Calculated properties

When the reaction O-SiH(NMe2)2* + OH → O-SiH(NMe2)(NMeCH2)* + H2O (hydrogen abstraction by a radical; following O-H* + SiH(NMe2)3 → O-SiH(NMe2)2* + HNMe2; the grafted Si is bonded to one O of the surface) on OH-terminated α-cristobalite SiO2(101) with 4.9 OH nm⁻² as single silanols (1.63 nm² cell) is calculated with HSE06-D3(BJ)//r²SCAN+rVV10 with a CCSD(T) cluster correction (remark: not checked against measurements; an electron probably moves, or a bond changes, on adsorption; the surface has already gained unpaired spins), the E_ads before reaction (negative = bound) is -1.40 eV.